First-principles data

TaGeP (space group P4/nmm) | HSE03 | frequency of the lowest Γ-point optical mode (negative values denote imaginary frequencies): 88.82 cm⁻¹
YSi2TaO8 (space group I-4) | PET-OMAD-S (machine-learned potential) | volume: 9.9 Å^3/atom
RbInSe (space group Cmcm), +1% uniaxial strain along [010] | hybrid DFT (HSE06) | calculated Eg^dir: 0.394 eV | strain energy Es: 0.490 meV atom⁻¹ | uniaxial stress (tension positive): 0.378 GPa
YScIn2N4 (space group Cm) | DFT (PBEsol) (remark: doubtful) | static relative permittivity: 44.6